Task: estimate the harmonic transition-state theory on rev-vdW-DF2 result for the reaction Ir(hfac)(CO)2* → Ir(CO)2* + hfac* on Ir(211) precovered with 7.7 NH per nm² (1.82 nm² cell, hfac: hexafluoroacetylacetonate) (remark: this method missed its lab check on clean surfaces' barriers; an adsorbed state may be short-lived; it may split as it lands; the barrier may be far too high, as the path may not begin at the reactant's lowest pose; DFT didn't follow the whole path; may be too fast, as any rise to the separated fragments isn't counted).
Answer: log10 of the forward rate constant in s⁻¹ (200 °C) 6.1, log10 of the forward rate constant in s⁻¹ (300 °C) 7.5 and log10 of the forward rate constant in s⁻¹ (400 °C) 8.5

Q: What does harmonic transition-state theory on RPBE//rev-vdW-DF2 give for the dissociation of adsorbed MoBr$_{4}$ into adsorbed MoBr$_{3}$ and Br on Zn-precovered Mo(110) (14.3 Zn atoms per nm²) (simulation cell of 1.12 nm² in the surface plane) (remark: may be too fast, as any rise to the separated fragments isn't counted)?
A: The log10 of the forward rate constant in s⁻¹ (200 °C) is 6.2, the log10 of the forward rate constant in s⁻¹ (300 °C) is 7.4, the log10 of the forward rate constant in s⁻¹ (400 °C) is 8.3 and the log10 of the reaction probability per collision from the gas (300 °C) is -4.5.

Q: What does harmonic transition-state theory on optB88-vdW//rev-vdW-DF2 give for the reaction CH3CH2OH* → CH3CH2O* + H* on Ru(0001) precovered with 5.9 CH3 per nm² (1.02 nm² cell) (remark: the same calculation in rev-vdW-DF2 missed its lab check on clean surfaces' barriers)?
A: The log10 of the forward rate constant in s⁻¹ (200 °C) is 7.9, the log10 of the forward rate constant in s⁻¹ (300 °C) is 8.7, the log10 of the forward rate constant in s⁻¹ (400 °C) is 9.3 and the log10 of the backward rate constant in s⁻¹ (300 °C, per site at unit coverages) is 1.8.

Q: What does harmonic transition-state theory on RPBE//rev-vdW-DF2 give for HCOOH* → HCOO* + H* on Rh(211) precovered with 1.7 hfac nm⁻² (1.78 nm² cell, hfac: hexafluoroacetylacetonate) (remark: the layer has a lower arrangement that the search missed; the search may have missed a lower arrangement of the layer)?
A: The log10 of the forward rate constant in s⁻¹ (200 °C) is 7.4, the log10 of the forward rate constant in s⁻¹ (300 °C) is 8.4, the log10 of the forward rate constant in s⁻¹ (400 °C) is 9.2 and the log10 of the backward rate constant in s⁻¹ (300 °C, per site at unit coverages) is 0.9.